Calculated properties

Within DFT (r2SCAN), Sr<sub>3</sub>AgAu<sub>2</sub>Sb<sub>3</sub> in P6<sub>3</sub>/mmc, hexagonal is found to have a density of 7.35 g/cm³, an energy above competing phases of 1 meV/atom and a cohesive energy of 3.50 eV/atom.

Cu<sub>2</sub>TiTe<sub>2</sub> in P-3m1, trigonal was studied in DFT (PBE), where its density equals 6.75 g/cm³, its energy above competing phases equals 349 meV/atom, its cohesive energy equals 3.50 eV/atom and its states at Fermi level equals 0.80 per eV per atom.

PmLuO<sub>3</sub> in Cm, monoclinic was studied in DFT (r2SCAN), where its density equals 8.61 g/cm³ and its energy above competing phases equals 21 meV/atom.

Rb<sub>3</sub>SeBr in R-3m, rhombohedral was studied in DFT (r2SCAN), where its density equals 2.96 g/cm³, its energy above competing phases equals 48 meV/atom and its cohesive energy equals 2.72 eV/atom.

As measured, SiC (R3m) has a density of 3.21 g/cm³ (27R). As measured, SiC (zincblende, F-43m) has a cohesive energy of 6.15 eV per atom. 27R-SiC in R3m was studied in DFT (PBE), where its density equals 3.17 g/cm³, its energy above competing phases equals -204 meV/atom and its cohesive energy equals 6.41 eV/atom.

FeTi<sub>2</sub>O<sub>5</sub> (ferrous dititanate) in P1, triclinic was studied in r2SCAN+U, where its density equals 4.46 g/cm³ and its energy above competing phases equals 35 meV/atom.

CoFe<sub>3</sub>Al<sub>2</sub>O<sub>8</sub> in P222<sub>1</sub>, orthorhombic was studied in r2SCAN+U, where its density equals 4.82 g/cm³ and its energy above competing phases equals 24 meV/atom.

Ba<sub>2</sub>YCuO<sub>4</sub> in P4/mmm, tetragonal was studied in DFT (r2SCAN), where its density equals 5.31 g/cm³ and its cohesive energy equals 5.64 eV/atom.

Within DFT (r2SCAN), Rh<sub>2</sub>CuIn in Fm-3m, cubic is found to have a density of 10.88 g/cm³, an energy above competing phases of 54 meV/atom, a cohesive energy of 4.49 eV/atom and a states at Fermi level of 0.76 per eV per atom.

Within r2SCAN+rVV10, PbEu<sub>2</sub>I<sub>6</sub> in R-3m, rhombohedral is found to have a density of 5.44 g/cm³, an energy above competing phases of 8 meV/atom and a cohesive energy of 3.32 eV/atom.

Within DFT (r2SCAN), GdBeGa in P-6m2, hexagonal is found to have a density of 6.94 g/cm³, an energy above competing phases of 85 meV/atom, a cohesive energy of 3.99 eV/atom and a states at Fermi level of 0.38 per eV per atom.

Within DFT (r2SCAN), Lu<sub>2</sub>Mo<sub>3</sub>O<sub>12</sub> (lutetium molybdate) in I4<sub>1</sub>/a, tetragonal is found to have a density of 6.29 g/cm³ and a cohesive energy of 6.18 eV/atom.